Calculated properties

At the rev-vdW-DF2 level, CHNH2* → CNH2* + H* on η2-CuAl(001) (Al/Cu-terminated, axis convention b < c < a) (remark: this method missed its lab check) shows a forward activation barrier from the adsorbed reactant of 1.51 eV.
At the rev-vdW-DF2 level, the elementary step SiCl4* → SiCl3* + Cl* on the Si-terminated (111) surface of NiSi2 at a preadsorbed Si coverage of 13.0 nm⁻² (1.15 nm² cell) (remark: this method missed its lab check on clean surfaces' barriers; the saddle is mainly another motion than the bond's breaking) shows a forward activation barrier from the adsorbed reactant of 0.48 eV, a transition-state energy relative to the gas-phase reactant of 0.01 eV and a transition-state energy relative to that on the clean surface, both referenced to the gas phase of -0.20 eV.
According to optB88-vdW//rev-vdW-DF2, the reaction C2* → 2 C* on Al/Co-terminated CoAl(110) precovered with 6.6 AlCl per nm² (0.91 nm² cell) (remark: the same calculation in rev-vdW-DF2 missed its lab check on clean surfaces' barriers) has a forward activation barrier from the adsorbed reactant of 2.32 eV, a reverse activation barrier from the separately adsorbed products of 2.32 eV and a transition-state energy relative to that on the clean surface, both referenced to the gas phase of 1.24 eV.
According to rev-vdW-DF2, *MoOCl4 → *MoCl4 + *O on NH*-precovered Mo(321), 10.8 NH* nm⁻² (1.11 nm² cell) (remark: this method missed its lab check on clean surfaces' barriers; the layer rearranges into a higher form than its reference, and a lower one may exist; a pose with a barely broken bond is lower; an adsorbed state may be short-lived; only an estimate, as no saddle converged) has a forward activation barrier from the adsorbed reactant of 0.66 eV.